Simulation summary

With r2SCAN+rVV10, we obtain for wurtzite GaN doped with 16.7% Gd on the cation sites ((0001) film, equibiaxial strain +2%, one SQS realization, cell contents Ga40Gd8N48) an effective coordination number of Ga of 4.0, a mean bond length of Ga of 1.977 Å, an effective coordination number of Gd of 4.1, a mean bond length of Gd of 2.266 Å, an effective coordination number of N of 3.7 and a mean bond length of N of 1.996 Å.

With r2SCAN+rVV10, we obtain for rock salt GaN (stress-free) an effective coordination number of Ga of 6.0, a mean bond length of Ga of 2.105 Å, an effective coordination number of N of 6.0 and a mean bond length of N of 2.105 Å.

Calculations on monoclinic (P21/c) Hf0.5Zr0.5O2 where Y and Ga occupy 3.12% and 3.12% of the cation sites and compensating vacancies occupy 1.56% of the O sites (zero pressure, one Hf15Zr15YGaO63 SQS) with r2SCAN+rVV10 yield an effective coordination number of Ga of 4.6, a mean bond length of Ga of 1.963 Å, an effective coordination number of O of 3.4 and a mean bond length of O of 2.129 Å.

Calculations on wurtzite GaN with Sc on 25% of the cation sites ((0001) film at +1% biaxial strain, one quasi-random Ga36Sc12N48 cell) with r2SCAN+rVV10 yield an effective coordination number of Ga of 4.0, a mean bond length of Ga of 1.963 Å, an effective coordination number of Sc of 4.0, a mean bond length of Sc of 2.085 Å, an effective coordination number of N of 3.9 and a mean bond length of N of 1.987 Å.

With r2SCAN+rVV10, we obtain for zinc- and niobium-codoped wurtzite GaN, with 25% and 12.5% of cation sites occupied, respectively (zero pressure, one Ga30Zn12Nb6N48 SQS) an effective coordination number of Ga of 3.9, a mean bond length of Ga of 1.946 Å, an effective coordination number of Nb of 3.9, a mean bond length of Nb of 1.952 Å, an effective coordination number of Zn of 3.9 and a mean bond length of Zn of 2.017 Å.

With r2SCAN+rVV10, we obtain for wurtzite GaN doped with 8.33% In on the cation sites ((0001) film, equibiaxial strain 0%, one SQS realization, cell contents Ga44In4N48) an effective coordination number of Ga of 4.0, a mean bond length of Ga of 1.948 Å, an effective coordination number of In of 4.0, a mean bond length of In of 2.113 Å, an effective coordination number of N of 3.9 and a mean bond length of N of 1.957 Å.

With r2SCAN+rVV10, we obtain for zinc blende GaN with Zn on 6.25% of the cation sites and compensating vacancies on 2.08% of the N sites (stress-free, one quasi-random Ga45Zn3N47 cell) an effective coordination number of Ga of 3.9, a mean bond length of Ga of 1.942 Å, an effective coordination number of Zn of 3.3, a mean bond length of Zn of 1.964 Å, an effective coordination number of N of 4.0 and a mean bond length of N of 1.943 Å.

With r2SCAN+rVV10, we obtain for wurtzite GaN doped with 8.33% Yb on the cation sites (zero pressure, one Ga44Yb4N48 SQS) an effective coordination number of Ga of 4.0, a mean bond length of Ga of 1.951 Å, an effective coordination number of Yb of 4.0, a mean bond length of Yb of 2.161 Å, an effective coordination number of N of 3.9 and a mean bond length of N of 1.959 Å.

With r2SCAN+rVV10, we obtain for lutetium-doped GaN, rocksalt phase, doping level 41.7% of cation sites (zero pressure, one Ga28Lu20N48 SQS) an effective coordination number of Ga of 4.8, a mean bond length of Ga of 2.101 Å, an effective coordination number of Lu of 5.8, a mean bond length of Lu of 2.299 Å, an effective coordination number of N of 5.0 and a mean bond length of N of 2.171 Å.

Calculations on wurtzite Ga0.75Sc0.25N doped with 12.5% B on the cation sites (zero pressure, one Ga30Sc12B6N48 SQS) with r2SCAN+rVV10 yield an effective coordination number of Ga of 3.9, a mean bond length of Ga of 1.949 Å, an effective coordination number of B of 3.2, a mean bond length of B of 1.549 Å, an effective coordination number of Sc of 4.0 and a mean bond length of Sc of 2.082 Å.

Calculations on GaN:Sc (50 cat%), layered hexagonal structure with the layers fixed flat (in-plane lattice fixed to that of wurtzite (0001) at +1% biaxial strain, one Ga24Sc24N48 special quasirandom structure) with r2SCAN+rVV10 yield an effective coordination number of Ga of 3.5, a mean bond length of Ga of 1.935 Å, an effective coordination number of Sc of 4.4, a mean bond length of Sc of 2.093 Å, an effective coordination number of N of 3.8 and a mean bond length of N of 2.008 Å.

Calculations on rocksalt-structured GaN with 2.08% of its cation sites taken by Li and 4.17% by Zr (zero pressure, one Ga45Zr2LiN48 SQS) with r2SCAN+rVV10 yield an effective coordination number of Ga of 5.9, a mean bond length of Ga of 2.108 Å, an effective coordination number of Li of 6.0, a mean bond length of Li of 2.220 Å, an effective coordination number of Zr of 5.9 and a mean bond length of Zr of 2.173 Å.

Calculations on Ga0.75Sc0.25N:La (4.17 cat%), layered hexagonal structure with the layers fixed flat (zero pressure, one Ga34Sc12La2N48 SQS) with r2SCAN+rVV10 yield an effective coordination number of Ga of 3.8, a mean bond length of Ga of 1.985 Å, an effective coordination number of Sc of 4.6, a mean bond length of Sc of 2.122 Å, an effective coordination number of La of 4.8 and a mean bond length of La of 2.338 Å.

Calculations on Sb-substituted GaN in the zinc blende structure, with a Sb cation site fraction of 8.33% (zero pressure, one Ga44Sb4N48 SQS) with r2SCAN+rVV10 yield an effective coordination number of Ga of 4.0, a mean bond length of Ga of 1.953 Å, an effective coordination number of Sb of 3.8, a mean bond length of Sb of 2.176 Å, an effective coordination number of N of 3.9 and a mean bond length of N of 1.960 Å.

Calculations on wurtzite GaN with In on 33.3% of the cation sites ((0001) film at -1% biaxial strain, one quasi-random Ga32In16N48 cell) with r2SCAN+rVV10 yield an effective coordination number of Ga of 4.0, a mean bond length of Ga of 1.951 Å, an effective coordination number of In of 4.0, a mean bond length of In of 2.121 Å, an effective coordination number of N of 3.8 and a mean bond length of N of 1.990 Å.

Calculations on GaN:Sc (41.7 cat%), layered hexagonal structure with the layers fixed flat (in-plane lattice fixed to that of wurtzite (0001) at 0% biaxial strain, one Ga28Sc20N48 special quasirandom structure) with r2SCAN+rVV10 yield an effective coordination number of Ga of 3.2, a mean bond length of Ga of 1.884 Å, an effective coordination number of Sc of 4.1, a mean bond length of Sc of 2.053 Å, an effective coordination number of N of 3.4 and a mean bond length of N of 1.942 Å.